| Compound | Space group | Method | Formation energy from the elements [eV atom⁻¹] |
|---|---|---|---|
| Ba7Ge6 | Pnma | r2SCAN | -0.69 |
| tetragonal CsEuI3 | P4/mbm | r2SCAN+rVV10 | -1.83 |
| monoclinic VAu8Al2 | Cm | r2SCAN | -0.16 |
| Zn3B7O13F | R3c | r2SCAN | -2.42 |
| trigonal Rb3TlCr2Br9 | P-3m1 | r2SCAN+U+rVV10 | -1.35 |
| tetragonal Mg5PtAu4 | P4/mmm | r2SCAN | -0.67 |
| orthorhombic BaAg5Al7 | Imm2 | r2SCAN | -0.13 |
| monoclinic C13H8CuN7S | P21/m | r2SCAN+rVV10 | 0.15 |
| trigonal K3Ag2SnCl9 | P-3m1 | r2SCAN+rVV10 | -1.49 |
| tetragonal Zr4GeP | P4/mcc | r2SCAN | -0.98 |
| orthorhombic Sr2ZnScO5 | Cmc21 | r2SCAN | -2.69 |
| rhombohedral CuMnTeSe | R3m | r2SCAN+rVV10 | -0.42 |